r2SCAN meta-GGA run on plutonium monosilicide(210) surface (Pnma, #62), outermost layer Si, subsurface Pu finished: vacuum work function = 3.50 eV
r2SCAN meta-GGA run on barium zirconium nitride Ba4ZrN4 (P-1, #2), (-113) surface plane, outermost layer N (out of Ba2ZrN2), subsurface Ba (out of BaN), N (out of BaN), Ba2ZrN (out of Ba2ZrN2) and BaN finished: displacement of surface nitrogen atoms away from the middle of the slab = -0.57 Å
r2SCAN meta-GGA run on CuAu-I ordered InGaAs2 (P-4m2, #115), Si-for-In substitution neighboring an As-site vacancy, alloy in an ordered configuration (remark: the host may rearrange around Si_In–v_As(0)) finished: charge-state transition level (+2/0) referenced to the VBM = 0.21 eV
r²SCAN+rVV10 run on BaLaAgSe2S(001) surface (Cmcm, #63), outermost layer a half layer of BaAgS, subsurface Se finished: surface energy per unit area = 0.77 J/m^2